Computed values

crystal  case  theory  remark  result
α-cristobalite SiO2(101) with 4.9 single silanols per nm²  reaction O-H* + HfCl4 → O-HfCl3* + HCl, 1.63 nm² cell, gas at 10 Pa  transition-state theory on ωB97M-V//r2SCAN+rVV10  r2SCAN+rVV10 missed its lab check on sticking probabilities; a higher saddle may lie on the way  Arrhenius activation energy of the reaction from the adsorbed state (250 °C) 0.42 eV; log10 of the rate constant of the reaction from the adsorbed state in s⁻¹ (250 °C) 8.8; log10 of the reverse rate constant in s⁻¹ (250 °C) 11.7; log10 of the reaction probability per collision (250 °C) 0.0
a-Si3N4 slab terminated by NH2 (4.3 nm⁻²) and NH (4.3 nm⁻²)  reaction N-H* + Hf(MeCp)2Me(OMe) → N-Hf(MeCp)2Me* + MeOH (Hf(MeCp)2Me(OMe) = methoxo(methyl)bis(methylcyclopentadienyl)hafnium), 1.16 nm² cell, gas at 10 Pa  transition-state theory on rev-vdW-DF2//r2SCAN+rVV10  this method missed its lab check on sticking probabilities; its edge-sharing tetrahedra may be unusually reactive; one patch of a glass that a learned potential made; the slab has a lower form  Arrhenius activation energy of the reaction from the adsorbed state (250 °C) 0.93 eV; log10 of the rate constant of the reaction from the adsorbed state in s⁻¹ (250 °C) 1.8; log10 of the reverse rate constant in s⁻¹ (250 °C) 10.6; log10 of the reaction probability per collision (250 °C) -10.1
bare TiN(100) surface  reaction Si(nPr)Cl3 → SiC3H7Cl2* + Cl* (Si(nPr)Cl3 = trichloro(propyl)silane), 1.16 nm² cell, gas at 10 Pa  transition-state theory on optB88-vdW//r2SCAN+rVV10  r2SCAN+rVV10 missed its lab check on sticking probabilities; its electronic state is in doubt; with estimated vibrations  Arrhenius activation energy of the reaction from the adsorbed state (250 °C) 1.25 eV; log10 of the rate constant of the reaction from the adsorbed state in s⁻¹ (250 °C) 0.9; log10 of the reverse rate constant in s⁻¹ (250 °C) -6.5; log10 of the reaction probability per collision (250 °C) -1.3
clean W(110) surface  reaction [C4H10O3P]H* + Hf(NMe2)4 → [C4H10O3P]Hf(NMe2)3* + HNMe2 (Hf(NMe2)4 = tetrakis(dimethylamido)hafnium) at a full inhibitor layer of butylphosphonic acid (bound by BuPO3H2 → PC4H10O3* + ½ H2; 5.4 per nm²), less one molecule per cell,, 1.48 nm² cell, gas at 10 Pa  transition-state theory on optB88-vdW//r2SCAN+rVV10  not checked against measurements; the reference layer relaxed to a lower form; with estimated vibrations  Arrhenius activation energy of the reaction from the adsorbed state (250 °C) 1.25 eV; log10 of the rate constant of the reaction from the adsorbed state in s⁻¹ (250 °C) -3.6; log10 of the reaction probability per collision (250 °C) -15.1
bare Ru(0001)  reaction Hf(OtBu)4 → C16H35HfO4* + H* (by C-H scission; Hf(OtBu)4 = tetrakis(tert-butoxo)hafnium) at a full inhibitor layer of pyridine (bound by pyridine → pyridine*; 2.5 per nm²), 1.57 nm² cell, gas at 10 Pa  transition-state theory on rev-vdW-DF2//r2SCAN+rVV10  not checked against measurements; the inhibitors move aside, over an unknown barrier; with estimated vibrations  Arrhenius activation energy of the reaction from the adsorbed state (250 °C) 1.71 eV; log10 of the rate constant of the reaction from the adsorbed state in s⁻¹ (250 °C) -5.1; log10 of the reverse rate constant in s⁻¹ (250 °C) 5.8; log10 of the reaction probability per collision (250 °C) -17.6
clean Cu(111) surface  reaction TaCl5 → TaCl4* + Cl* at a full inhibitor layer of aniline (bound by aniline → C6H6N* + ½ H2; 5.4 per nm²), 1.48 nm² cell, gas at 10 Pa  transition-state theory on optB88-vdW//r2SCAN+rVV10  not checked against measurements; a surface atom is drawn up, over an unknown barrier; from a constrained structure, not a true saddle; its electronic state is in doubt; with estimated vibrations  Arrhenius activation energy of the reaction from the adsorbed state (400 °C) 2.39 eV; log10 of the rate constant of the reaction from the adsorbed state in s⁻¹ (400 °C) -5.1; log10 of the reaction probability per collision (400 °C) -18.9
AlN(0001) with 3/4 ML NH2 and 1/4 ML NH3 on the top-layer Al atoms  reaction N-H* + SiMe2(NMe2)2 → N-SiMe2(NMe2)* + HNMe2 (SiMe2(NMe2)2 = bis(dimethylamino)dimethylsilane), 1.00 nm² cell, gas at 10 Pa  transition-state theory on optB88-vdW//r2SCAN+rVV10  r2SCAN+rVV10 missed its lab check on sticking probabilities; the polar slab has an unscreened field  Arrhenius activation energy of the reaction from the adsorbed state (250 °C) 2.52 eV; log10 of the rate constant of the reaction from the adsorbed state in s⁻¹ (250 °C) -15.4; log10 of the reaction probability per collision (250 °C) -26.8
amorphous HfO2 with 6.7 OH/nm²  reaction O-H* + Hf(MeCp)2Me(OMe) → O-Hf(MeCp)2Me* + MeOH (Hf(MeCp)2Me(OMe) = methoxo(methyl)bis(methylcyclopentadienyl)hafnium) at a full inhibitor layer of butanethiol (bound by BuSH + OH* → C4H9S* + H2O; 3.3 per nm²), less one molecule per cell,, 1.19 nm² cell, gas at 10 Pa  transition-state theory on HSE06-D3(BJ)//r2SCAN+rVV10  not checked against measurements; one patch of a glass that a learned potential made; with estimated vibrations  Arrhenius activation energy of the reaction from the adsorbed state (250 °C) 0.40 eV; log10 of the rate constant of the reaction from the adsorbed state in s⁻¹ (250 °C) 6.5; log10 of the reverse rate constant in s⁻¹ (250 °C) 10.2; Arrhenius activation energy of desorption of the gaseous product (250 °C) 0.46 eV; log10 of the rate constant of desorption of the gaseous product in s⁻¹ (250 °C) 11.3; log10 of the reaction probability per collision (250 °C) -3.6
amorphous Al2O3 with 7.2 OH/nm²  reaction [C2H3O2]* + WCl5 → Cl* + [C2H3O2]WCl4* at a full inhibitor layer of acetic acid (bound by AcOH + OH* → C2H3O2* + H2O; 5.4 per nm²), 1.11 nm² cell, gas at 10 Pa  transition-state theory on rev-vdW-DF2//r2SCAN+rVV10  not checked against measurements; from a constrained structure, not a true saddle; one patch of a glass that a learned potential made; the reference layer relaxed to a lower form; the slab has a lower form; with estimated vibrations  Arrhenius activation energy of the reaction from the adsorbed state (400 °C) 2.27 eV; log10 of the rate constant of the reaction from the adsorbed state in s⁻¹ (400 °C) -3.7; log10 of the forward rate per site in s⁻¹, ignoring the reverse reaction (400 °C) -10.9
amorphous Ta2O5 with 4.7 OH/nm²  reaction O-H* + HfCl4 → O-HfCl3* + HCl, 1.27 nm² cell, gas at 10 Pa  transition-state theory on ωB97M-V//r2SCAN+rVV10  r2SCAN+rVV10 missed its lab check on sticking probabilities; a lower path may exist; one patch of a glass that a learned potential made; the slab has a lower form; with estimated vibrations  Arrhenius activation energy of the reaction from the adsorbed state (250 °C) 0.87 eV; log10 of the rate constant of the reaction from the adsorbed state in s⁻¹ (250 °C) 5.2; log10 of the reverse rate constant in s⁻¹ (250 °C) 8.1; log10 of the reaction probability per collision (250 °C) 0.0
clean Mo(110) surface  reaction C5H14NSi* + H2 → SiMe3(NMe2) + H* at a full inhibitor layer of (dimethylamino)trimethylsilane (bound by SiMe3(NMe2) → SiC5H14N* + ½ H2; 2.0 per nm²), 1.54 nm² cell, gas at 10 Pa  transition-state theory on r2SCAN+rVV10  this method missed its lab check on layers' densities and losses  Arrhenius activation energy of the reaction from the adsorbed state (250 °C) 0.21 eV; log10 of the prefactor of the reaction from the adsorbed state in s⁻¹ (250 °C) 12.3; log10 of the rate constant of the reaction from the adsorbed state in s⁻¹ (250 °C) 10.3; log10 of the reverse rate constant in s⁻¹ (250 °C) 7.6; Arrhenius activation energy of desorption of the gaseous product (250 °C) 0.99 eV; log10 of the prefactor of desorption of the gaseous product in s⁻¹ (250 °C) 18.5
hydroxylated monoclinic ZrO2(-111), with 4.5 bridging OH per nm²  reaction O-H* + Hf(NMe2)4 → O-Hf(NMe2)3* + HNMe2 (Hf(NMe2)4 = tetrakis(dimethylamido)hafnium) at a full inhibitor layer of butanethiol (bound by BuSH + OH* → C4H9S* + H2O; 3.0 per nm²), less one molecule per cell,, 1.33 nm² cell, gas at 10 Pa  transition-state theory on rev-vdW-DF2//r2SCAN+rVV10  not checked against measurements; an unconfirmed saddle; with estimated vibrations  Arrhenius activation energy of the reaction from the adsorbed state (250 °C) 0.74 eV; log10 of the rate constant of the reaction from the adsorbed state in s⁻¹ (250 °C) 6.0; log10 of the reverse rate constant in s⁻¹ (250 °C) 9.7; log10 of the reaction probability per collision (250 °C) -9.6
Cu2O(100) model of the Cu native oxide, with 5.6 bridging OH sites per nm²  reaction Ru(EtCp)2 → C14H17Ru* + H* (by C-H scission, and then H2O leaves to the gas, taking the surface's OH with it; Ru(EtCp)2 = bis(ethylcyclopentadienyl)ruthenium), 1.43 nm² cell, gas at 10 Pa  transition-state theory on r2SCAN+rVV10  this method missed its lab check on sticking probabilities  Arrhenius activation energy of the reaction from the adsorbed state (250 °C) 1.49 eV; log10 of the prefactor of the reaction from the adsorbed state in s⁻¹ (250 °C) 13.5; log10 of the rate constant of the reaction from the adsorbed state in s⁻¹ (250 °C) -0.9; log10 of the reverse rate constant in s⁻¹ (250 °C) -0.4; log10 of the reaction probability per collision (250 °C) -8.8
amorphous TiO2 with 4.1 OH/nm²  reaction [C2H5O]* + MoCl5 → Cl* + [C2H5O]MoCl4 at a full inhibitor layer of ethanol (bound by EtOH + OH* → C2H5O* + H2O; 4.1 per nm²), less one molecule per cell,, 1.46 nm² cell, gas at 10 Pa  transition-state theory on optB88-vdW//r2SCAN+rVV10  not checked against measurements; from a constrained structure, not a true saddle; one patch of a glass that a learned potential made; the products lie above the transition state; with estimated vibrations  Arrhenius activation energy of the reaction from the adsorbed state (400 °C) 0.50 eV; log10 of the rate constant of the reaction from the adsorbed state in s⁻¹ (400 °C) 9.5; log10 of the reaction probability per collision (400 °C) 0.0
clean Co(0001) surface  reaction Hf(NMe2)4 → Hf(NMe2)3* + NMe2* (Hf(NMe2)4 = tetrakis(dimethylamido)hafnium) at a full inhibitor layer of acetic acid (bound by AcOH → C2H3O2* + ½ H2; 6.8 per nm²), less one molecule per cell,, 1.47 nm² cell, gas at 10 Pa  transition-state theory on r2SCAN+rVV10  not checked against measurements; from a constrained structure, not a true saddle; the top may be a constrained point on the way into the layer; with estimated vibrations  Arrhenius activation energy of the reaction from the adsorbed state (250 °C) 0.51 eV; log10 of the prefactor of the reaction from the adsorbed state in s⁻¹ (250 °C) 12.1; log10 of the rate constant of the reaction from the adsorbed state in s⁻¹ (250 °C) 7.2; log10 of the reverse rate constant in s⁻¹ (250 °C) 10.2; log10 of the forward rate per site in s⁻¹, ignoring the reverse reaction (250 °C) -3.0